DFT results

Cu2CdSiS4 (space group Pmn21), As substituting for Cu, 1 in 8 by DFT-HSE06 → theoretical widest gap near the Fermi level 1.899 eV, theoretical gap between filled and empty levels 1.899 eV [measured: undoped Cu2CdSiS4 (orthorhombic, Pmn21): band gap = 2.45 eV]
Cs₂ThCl₆ (space group Fm3̄m) by DFT-HSE06 → theoretical widest gap near the Fermi level 6.497 eV, theoretical gap between filled and empty levels 6.497 eV
Sr₂MnAsO₆ (space group I4/m), H substitutional on O (site 1 of 2), 1 in 24 by DFT-HSE06 → theoretical widest gap near the Fermi level 0.220 eV, theoretical gap between filled and empty levels 0.000 eV, net spin moment of the cell 17 μB, largest spin moment on one atom 4.143 μB
MgZrRhIn (space group F-43m) by BLYP → theoretical widest gap near the Fermi level 0.385 eV, theoretical gap between filled and empty levels 0.385 eV